Simulation summary

Compound  Space group  Case  Functional  Remark  Result
SiO₂/Al₀.₂₅Ga₀.₇₅N stack with interfaces on the polar Al₀.₂₅Ga₀.₇₅N faces  -  Al atom (bonded to 4 N at 1.88 to 1.93 Å; 1.4 Å into the Al0.25Ga0.75N from the interface at the N face (000-1) of Al0.25Ga0.75N) in a stack  r2SCAN ΔSCF on HSE06 geometries  atoms' shifts narrowly missed their lab check; one small model of the interface; the frozen core made Al's shifts 12% off in test molecules  EB − ⟨EB⟩ for Al 2p (average taken inside the Al₀.₂₅Ga₀.₇₅N) 0.26 eV
α-quartz O₂Si  P3₂21  F–Sn complex (Fᵢ–Sn(Si)), charge 0, spin 1/2, about C1 symmetry, nucleus: Si with 4 O at 1.60 to 1.62 Å, 3.98 Å from the atom with the most spin  HSE06  HSE06, which gave the structure, may spread the hole too far; the isotropic part lacks core polarization  smallest-magnitude principal value of the ²⁹Si hyperfine tensor 0.45 MHz; intermediate-magnitude principal value of the ²⁹Si hyperfine tensor 0.97 MHz; largest-magnitude principal value of the ²⁹Si hyperfine tensor 1.06 MHz
F at the (10-12)[1-210] symmetric tilt grain boundary in hcp Ru  -  substituting for Ru, 5.84 solute atoms per nm²  r2SCAN  the solute changed the boundary's structure  shortest F–Ru interatomic distance 2.13 Å; Bader-analysis charge state of the fluorine solute (negative = electrons gained) -0.71 e; dilation normal to the GB plane relative to the clean GB -0.22 Å
WSF⁻ formation by electron attachment to gas-phase WSF₂ with loss of a neutral fluorine atom  -  -  ωB97M-V//ωB97X-D3(BJ)  not checked against measurements; a ground state's spin is unsure  reaction threshold energy from thermochemistry at 0 K 3.97 eV
diamond-cubic Ge  Fd3̄m  Au in an interstitial position (Auᵢ)  HSE06  a lower state may be missing; the guest may have taken a host atom's site; this method missed its lab check  minimum stable charge state -1 e
wurtzite AlN  -  C-for-Al substitution (CAl), neutral defect with 1 unpaired electron and off-site relaxation of C, mean over all directions  HSE06 (partly with r2SCAN force constants) + T-matrix and Boltzmann transport  the same calculation in r2SCAN missed its lab check; leaves out scattering by the defect's spin or reorientation  critical defect density nc for a 10% loss of lattice thermal conductivity (LTC) at 300 K 1.1e+19 cm^-3; critical defect density nc for a 50% loss of lattice thermal conductivity (LTC) at 300 K 1.5e+20 cm^-3
w-GaN:Sc with Sc at 4.17% of cation sites  -  unstressed, disorder represented by a single Ga₄₆Sc₂N₄₈ quasirandom cell  r2SCAN+rVV10  this method missed its lab check  basal-plane high-frequency permittivity ε∞,11, 3 ∥ c 5.44; ε∞ parallel to c 5.60
bare Ru(0001) versus methylated amorphous SiO₂ (a model of SiOCH), with 2.8 Si-CH₃ and 1.4 OH per nm²  -  initial uptake of tricarbonyl(trimethylenemethane)ruthenium after the inhibitor acetic acid (100 Pa; a layer with a one-molecule gap in each cell wherever it stays, which leaves SiOCH with none), precursor pressure of 10 Pa  transition-state theory on rev-vdW-DF2//r2SCAN+rVV10 (no better than guessing on published processes)  this method missed its lab check on sticking probabilities; first steps on ideal surfaces, not a film's selectivity; one patch of a glass that a learned potential made; the slab may have a lower form; this approach missed its lab check on selectivity; uptake on Ru(0001) is rough; uptake on SiOCH may be too low  base-10 logarithm of the uptake rate on Ru(0001) relative to SiOCH at 150 °C -15.2
Si(100)-(2×1), with one H on each dimer atom  -  reaction H2 → H* + H* (opening one of the surface's Si-Si bonds), 1.18 nm² cell, gas at 10 Pa  transition-state theory on r2SCAN+rVV10  this method missed its lab check on barriers  log10 of the net rate per site in s⁻¹ at 150 °C, ignoring competing reactions -26.9; log10 of the net rate per site in s⁻¹ at 250 °C, ignoring competing reactions -21.1; log10 of the net rate per site in s⁻¹ at 350 °C, ignoring competing reactions -17.2; log10 of the net rate per site in s⁻¹ at 450 °C, ignoring competing reactions -14.4
Si₂Zr  Cmcm  (010) facet, outer planes as cut: Si2/Zr/Si/Si at depths of 0.0/2.1/2.9/4.5 Å, axes: 3.7 × 14.8 × 3.7 Å  rev-vdW-DF2  not checked against measurements  specific surface energy (at mid-range chemical potentials) 2.11 J/m^2; specific surface energy (Si-poor limit) 2.17 J/m^2; specific surface energy (Si-rich limit) 2.05 J/m^2
4H-SiC(112̄0) with all other sites capped by H  -  reaction SiF4(g) → SiF3* + F* (dissociative adsorption; SiF3 goes to the C atom and F to the Si atom) at two bonded surface atoms (bare Si and bare C), lateral cell area of 1.07 nm²  rev-vdW-DF2//r2SCAN+rVV10  r2SCAN+rVV10 missed its lab check on barriers  activation energy from the adsorbed state 0.19 eV; transition state energy with respect to the isolated reactants -0.09 eV; reverse reaction barrier 2.42 eV; overall barrier height, largest energy difference between any state and a later, higher one 0.19 eV
amorphous Ta₂O₅ surface bearing 4.7 OH groups per nm²  -  butanethiol adsorbed, slab cell with a surface area of 1.27 nm²  ωB97M-V//r2SCAN+rVV10  not checked against measurements; one patch of a glass that a learned potential made; the slab has a lower form  energy change on adsorption of the intact molecule (negative if bound) -1.31 eV
gaseous MnI⁻  -  sextet, anion of: manganese monoiodide  ωB97X-D3(BJ)  -  Hirshfeld charge of the manganese atom -0.41 e; Hirshfeld charge of the iodine atom -0.59 e; Hirshfeld spin population ρ_spin(Mn) 4.94; Hirshfeld spin population ρ_spin(I) 0.06
fluorinated β-phase Ga₂O₃(010) with 11.6 F per square nanometre  -  ligand transfer F* + AlCl(CH3)2 → Cl* + AlF(CH3)2, which hands Cl to a top Ga atom (originally bonded to 3 F and 2 O; already with 1 Cl in place of as many F), A = 1.37 nm² per surface cell  RPBE//r2SCAN+rVV10  not checked against measurements; other bonds change too; the surface is metastable, as it has a lower form  reaction energy before product desorption, relative to the separated reactants -0.67 eV
zinc blende AsGa  -  Ta-for-Ga substitution (TaGa)  r2SCAN with HSE06 band edges  a charge may not be stable  most positive stable charge state 2 e
the aqueous conversion of [Ni(C2H3O2)(OH)(H2O)4] (octahedral, triplet, ligand bound by 1 carboxyl O) to [Ni(C2H3O2)(OH)(H2O)3] (square pyramidal, triplet, ligand bound by 1 carboxyl O)  -  balanced by liquid water; ligand, in any protonation state: acetate  r2SCAN-D4/SMD//B3LYP-D4 with no outer waters  not checked against measurements  ΔG°(25 °C) 12.9 kJ/mol
CF₃⁺ + CF₃CHOH + 2e⁻ fragmentation channel of gas-phase (CF₃)₂CHOH under electron impact  -  parent molecule: hexafluoroisopropanol  CCSD(T)//ωB97X-D3(BJ)  -  reaction threshold energy from thermochemistry at 0 K 12.92 eV
single Al atom on freestanding 1H-MoTe₂ monolayer with one Te vacancy in the top Te layer  -  binding site reached from above, in-plane periodic sheet, 62 atoms per cell excluding the adatom  HSE06+rVV10 on r2SCAN+rVV10 geometries  -  E_HOMO − E_vac (atom side) -5.24 eV; LUMO energy relative to the vacuum level on the atom's side -4.50 eV
gaseous ZrCl3(NSi2H6)⁺  -  doublet, cation of: trichloro(disilylamido)zirconium  ωB97X-D3(BJ)  -  Hirshfeld charge of the zirconium atom 0.74 e; q_Hirshfeld per Cl atom -0.08 e; Hirshfeld charge on the disilylamido ligand 0.51 e; Hirshfeld spin population ρ_spin(Zr) 0.03; integrated spin density on each Cl atom (Hirshfeld partitioning) 0.02; Hirshfeld spin population on the disilylamido ligand 0.93
reaction Rh(acac)3(g) + 9 O2(g) → Rh(s) + 9 CO2(g) + 6 CO(g) + 21/2 H2(g)  -  acac: acetylacetonate  ωB97M-V with measured sublimation enthalpies  this method missed its lab check  ΔHr at 298 K -31.22 eV
gaseous Cu(NH2)(acac)  -  name: (acetylacetonato)(amido)copper  ωB97X-D3(BJ)  -  vibrational zero-point energy 3.771 eV
planar-constrained hexagonal h-GaN with 16.7% of the cations replaced by B  -  +2% biaxial strain relative to the wurtzite phase's (0001) plane, one Ga₄₀B₈N₄₈ SQS cell  r2SCAN+rVV10  -  average Bader charge of Ga 1.69 e; average Bader charge of B 2.26 e; average Bader charge of N -1.78 e
SiIN(CH₃)₂/t-MoSi₂(112) (Si-terminated)  -  -  r2SCAN+rVV10//rev-vdW-DF2  the same calculation in rev-vdW-DF2 missed its lab check; some starts fell apart, so it may be short-lived  formation energy, gas references CH₄, NH₃, SiH₄, HI and H₂ -0.48 eV
NdLuO₃ crystallized in a perovskite lattice  -  monodomain Pnma crystal, T = 0 K, strain clamped at the stress-free state, pseudocubic axes with a ≤ b ≤ c  LDA  not checked against measurements  secant permittivity along c between ±1 MV/cm 26.7; induced polarization ΔPc (E ∥ c, 1 MV/cm) 2.28 μC/cm2; energy stored per unit volume in a 1 MV/cm field parallel to c 1.13 J/cm³